one Pb atom on free-standing monolayer 1T-ZrS2 with one S vacancy in the upper face, where it lands from above by r2SCAN+rVV10 (remark: the spin state depends on the k-mesh) -> Pb magnetic moment (Hirshfeld) 0.01 μB, total spin magnetic moment 2 μB